{"compound": "amorphous SiO2 with 4.1 OH per nm²", "system": "reaction O-H* + Cu(dmap)2 → O-Cu(dmap)* + Hdmap (Cu(dmap)2 = bis(1-dimethylamino-2-propoxo)copper) at a full inhibitor layer of (dimethylamino)trimethylsilane (bound by SiMe3(NMe2) + H* → SiC3H9* + C2H7N; 2.8 per nm²), 1.45 nm² cell, gas at 10 Pa", "method": "transition-state theory on HSE06-D3(BJ)//r2SCAN+rVV10", "remark": "not checked against measurements; crowded by its periodic images; one patch of a glass that a learned potential made; the slab has a lower form; with estimated vibrations", "log10 of the net rate per site in s⁻¹, ignoring competing reactions (150 °C)": -21.1, "log10 of the net rate per site in s⁻¹, ignoring competing reactions (250 °C)": -18.1, "log10 of the net rate per site in s⁻¹, ignoring competing reactions (350 °C)": -16.0}
{"compound": "(-111) facet of monoclinic HfO2 bearing 2.3 terminal and 2.3 bridging hydroxyl (OH) groups per square nanometer", "system": "reaction OH* + BuSH → SBu* + H2O (BuSH = butanethiol), surface cell area 1.31 nm², p = 10 Pa", "method": "transition-state theory on optB88-vdW//r2SCAN+rVV10", "remark": "r2SCAN+rVV10 missed its lab check on sticking probabilities; a lower path may exist; with estimated vibrations", "log10 of the rate constant of the reaction from the adsorbed state in s⁻¹ (250 °C)": 9.6}